Computed values

Formula, Symmetry, System, Functional, Remark, Result
TaCo₂ intermetallic, "Fd-3m, #227", "Mn at the Ta position (MnTa), Mn doping level: 25%", optB88-vdW, -, density of states within about 0.4 eV of the Fermi energy 1.369 states/eV per atom; degree of spin polarisation around EF -19.28 %; net magnetic moment of the simulation cell (spin only) 6.42 Bohr magnetons; maximum atom-resolved spin moment 2.959 Bohr magnetons
Zr4AlN3, P63/mmc, "S substituting for N (site 1 of 2), 1 in 18", HSE12s, -, density of states within about 0.4 eV of the Fermi energy 0.244 states/eV per atom
MgZrPdAg intermetallic, "F-43m, #216", "neutral antisite Mg on the Zr sublattice (MgZr), 32-atom supercell", MS-PBEl, -, density of states within about 0.4 eV of the Fermi energy 0.601 states/eV per atom
LuFe₂Si₂ (lutetium iron silicide), "I4/mmm, #139", "neutral vacancy on the Fe sublattice (VFe), 25-atom supercell", PBEsol, -, density of states within about 0.4 eV of the Fermi energy 0.859 states/eV per atom; degree of spin polarisation around EF -21.30 %; net magnetic moment of the simulation cell (spin only) 3.295 Bohr magnetons; maximum atom-resolved spin moment 0.516 Bohr magnetons
Th3Pt4, R-3, "Ir substituting for Pt (site 3 of 3), 6.25% Ir", mTASK, -, density of states within about 0.4 eV of the Fermi energy 0.547 states/eV per atom
ordered Sn₀.₅Ge₀.₄₃₇₅Si₀.₀₆₂₅, "P3m1, #156", "neutral antisite Si on the Ge sublattice (SiGe) (site 6 of 7), 48-atom supercell", r²SCAN+SOC, doubtful, density of states within about 0.4 eV of the Fermi energy 0.125 states/eV per atom
NbTe₃ (niobium telluride), "P2₁/m, #11", -, r²SCAN+rVV10, -, density of states within about 0.4 eV of the Fermi energy 0.452 states/eV per atom
HfTi5AlC3, R3m, -, PBEsol, -, density of states within about 0.4 eV of the Fermi energy 0.510 states/eV per atom
CrPt2, Fmmm, "neutral Cr-on-Pt antisite, 36-atom cell", PBEsol, doubtful: it relaxed to a cell whose proportions differ from the given one's by over 8%, density of states within about 0.4 eV of the Fermi energy 0.754 states/eV per atom; degree of spin polarisation around EF -0.47 %; net magnetic moment of the simulation cell (spin only) 1.626 Bohr magnetons; maximum atom-resolved spin moment 2.136 Bohr magnetons
CHf₄N₃, "P4/mmm, #123", -, HSE06, -, density of states within about 0.4 eV of the Fermi energy 0.227 states/eV per atom
A-site-ordered perovskite Cu₃Fe₄O₁₂Y, -, -, WC, -, density of states within about 0.4 eV of the Fermi energy 0.572 states/eV per atom; degree of spin polarisation around EF -27.50 %; maximum atom-resolved spin moment 2.448 Bohr magnetons
BaIr₄Si₄ (barium iridium silicide), "I4/m, #87", "Sb at the Si position (SbSi), 1 of 12 replaced", PBEsol, -, density of states within about 0.4 eV of the Fermi energy 0.302 states/eV per atom
Mg3Ir2ZnSi2, P3m1, -, PBEsol, -, density of states within about 0.4 eV of the Fermi energy 0.252 states/eV per atom
ZrTi₂TaN₄ (zirconium titanium tantalum nitride), "P2/m, #10", "Bi at the Ta position (BiTa), 1 of 4 replaced", optB88-vdW, -, density of states within about 0.4 eV of the Fermi energy 0.412 states/eV per atom
PdPtSTe₃, -, "Cu at the Pt position (CuPt) in a sheet, 1 of 4 replaced", vdW-DF-cx, -, density of states within about 0.4 eV of the Fermi energy 0.446 states/eV per atom
Hf3TaSe8, P2/m, -, rVV10, -, density of states within about 0.4 eV of the Fermi energy 0.304 states/eV per atom
W2TiVO8, Imm2, "neutral O interstitial, 36-atom cell", HSE06, -, density of states within about 0.4 eV of the Fermi energy 0.090 states/eV per atom; degree of spin polarisation around EF 16.94 %; net magnetic moment of the simulation cell (spin only) 6.599 Bohr magnetons; maximum atom-resolved spin moment 1.659 Bohr magnetons
HfTiGe, P-62m, -, r2SCAN, -, density of states within about 0.4 eV of the Fermi energy 0.548 states/eV per atom
CrMnAs (chromium manganese arsenide), "P4/nmm, #129", "Zn at the Mn position (ZnMn), 1 of 8 replaced", PBEsol, -, density of states within about 0.4 eV of the Fermi energy 0.856 states/eV per atom; degree of spin polarisation around EF -1.11 %; net magnetic moment of the simulation cell (spin only) 1.856 Bohr magnetons; maximum atom-resolved spin moment 2.801 Bohr magnetons
C₂N₂Nb₃Ta, "P-6m2, #187", "neutral vacancy on the Nb sublattice (VNb) (next to 6 N), 32-atom supercell", BEEF-vdW, -, density of states within about 0.4 eV of the Fermi energy 0.395 states/eV per atom
LaPt₂Zn₂ intermetallic, "I4/mmm, #139", "Cd at the Zn position (CdZn), 1 of 10 replaced", HSE06, -, density of states within about 0.4 eV of the Fermi energy 0.372 states/eV per atom
Nb₂MoRu intermetallic, "Fm-3m, #225", "Pb at the Mo position (PbMo), 1 of 8 replaced", r2SCAN, -, density of states within about 0.4 eV of the Fermi energy 0.575 states/eV per atom
Ag₃Cu intermetallic, "P4/nmm, #129", "neutral vacancy on the Cu sublattice (VCu), 32-atom supercell", PBEsol, -, density of states within about 0.4 eV of the Fermi energy 0.289 states/eV per atom
Bi₃La₈SeTe₄, "R-3m, #166", "Sb at the Bi position (SbBi), 1 of 6 replaced", r2SCAN, -, density of states within about 0.4 eV of the Fermi energy 0.547 states/eV per atom
PtNi₂B (platinum nickel boride), "Cmcm, #63", -, r²SCAN+rVV10, -, density of states within about 0.4 eV of the Fermi energy 0.659 states/eV per atom
Mo3B2, P4/mbm, "Ge substituting for Mo (6-fold site), 8.33% Ge", r²SCAN-L, -, density of states within about 0.4 eV of the Fermi energy 0.508 states/eV per atom
Co₃Sn₂Se₂ (cobalt tin selenide), "R-3m, #166", -, LDA, -, density of states within about 0.4 eV of the Fermi energy 0.682 states/eV per atom; degree of spin polarisation around EF 4.61 %; maximum atom-resolved spin moment 0.294 Bohr magnetons
HfPdAu₂ intermetallic, "Pmmn, #59", "neutral antisite Hf on the Au sublattice (HfAu), 32-atom supercell", r2SCAN, -, density of states within about 0.4 eV of the Fermi energy 0.425 states/eV per atom
Ga₈TaTe₇ (gallium tantalum telluride), "C2/m, #12", closely spaced dopants, r²SCAN+D3(BJ), -, density of states within about 0.4 eV of the Fermi energy 0.220 states/eV per atom; E(pair) − E(isolated defects) -3.738 eV
Ni₆ZnGe (nickel zinc germanide), "P4/mmm, #123", -, PBEsol, -, density of states within about 0.4 eV of the Fermi energy 1.051 states/eV per atom; degree of spin polarisation around EF -25.07 %; maximum atom-resolved spin moment 0.252 Bohr magnetons; Ni₃Ge–Ni₃Zn mixing energy (Pm-3m endmembers as reference) 3.296 meV per atom
Hf2PdSi2, P4/mbm, -, SG4, -, density of states within about 0.4 eV of the Fermi energy 0.343 states/eV per atom
CoCuInBi, Pmn21, -, LDA, -, density of states within about 0.4 eV of the Fermi energy 0.628 states/eV per atom